Calculated properties

LDA run on Sn12GeSiO16 [P3m1, no. 156], neutral vacant O site (site 6 of 8), 30-site supercell, all Δμ = 0 relative to the elemental phases (remark: doubtful: it includes the strain energy of another functional's geometry) finished: E_form = 4.12 eV
GAM run on WAlO4 [Cmmm, no. 65], W-site In, site fraction 1/4 (remark: doubtful: a missing or small moment may come from starting with too little spin, or none) finished: mean density of states in a window of roughly ±0.4 eV centred on E_F = 0.149 states/eV per atom
r2SCAN run on Ag4In(0001) [R-3m, no. 166], 11.7 Å thick film (remark: doubtful) finished: mean density of states in a window of roughly ±0.2 eV centred on E_F = 0.369 states/eV per atom
rVV10 run on MoSCl3 [P-1], Se substituting for Cl (site 2 of 3), 1 in 24 finished: net spin magnetic moment per cell = 7 μB, maximum site-projected spin moment = 0.745 μB
PET-OMAD-S (machine-learned potential) run on Ga6Al2P5Sb3 [R3m, no. 160] finished: single-crystal elastic constant C44 = 31.06 GPa, Poisson's ratio (Hill) = 0.279, calculated Vickers hardness (empirical relation) = 5.060 GPa
SevenNet-0 (machine-learned potential) run on MnFeB8 [P2/m, no. 10] finished: speed of sound (shear waves, polycrystal) = 4.541 km s⁻¹, Θ_D (elastic) = 784.5 K
LDA run on Cs2TiBr5I(100) [I4mm, no. 107], 15.3 Å thick film finished: calculated energy band gap = 1.19 eV
r2SCAN run on Pt2Sn3 [P63/mmc], W substituting for Sn (10-fold site), 5.56% W finished: unit cell dimension a = 4.372 Å, cell length c = 12.94 Å, average distance from the dopant site to its 10 nearest neighbors = 2.968 Å, per-atom volume change ΔV/V_0 = -0.829 %
r2SCAN+D3(BJ) run on TaMoS2Se2 [P3m1], Sb substituting for Se (site 1 of 4), 1 in 12 finished: mean density of states in a window of roughly ±0.4 eV centred on E_F = 0.505 states/eV per atom
LDA run on beta1-trinickel silicide, Si-site Re, site fraction 1/8 finished: mean density of states in a window of roughly ±0.4 eV centred on E_F = 0.639 states/eV per atom
r2SCAN run on Cd4SiSe6 [Cc, no. 9], Se-site Te (site 2 of 6), site fraction 1/24 finished: calculated largest spacing between adjacent energy levels near the Fermi level = 1.201 eV, calculated highest occupied to lowest unoccupied eigenvalue gap = 1.201 eV; vs measured: undoped Cd4SiSe6 (Cc): band gap 1.74 eV (single crystal, direct, photocurrent quantum yield spectra)
r2SCAN+rVV10 run on ZrSSe [P2/m, no. 10], two-dimensional (2D) nanosheet, layer count 1 finished: CBM depth below vacuum = 5.31 eV